Simulation summary

[r2SCAN+rVV10] chlorinated monoclinic HfO2(-111), with 9.2 Cl per nm², reaction Hf(PEt3)* + 4 Cl* → Hf vacancy + HfCl4(PEt3)(g) at a top Hf atom (originally bonded to 4 O and 3 Cl), 1.31 nm² cell (remark: not checked against measurements; a state may be metastable; includes the strain of a crowded layer; may include a rearrangement of the surface): etch product desorption energy = 1.89 eV